First-principles data

Crystal, Symmetry, Case, Theory, Result
CdSnO2, P4mm, at 3 GPa, r²SCAN+D3(BJ), lattice parameter a 3.852 angstrom; unit-cell edge length c 4.193 angstrom; mass density 7.023 g/cm³; average nearest-neighbor distance ⟨dNN⟩ 2.171 angstrom; minimum distance from Sn to its nearest neighbors 2.150 angstrom; longest Sn–neighbour distance in the first coordination sphere 2.150 angstrom
O6PbSnSr2, No. 225, -, HSE, calculated smallest direct gap 1.369 eV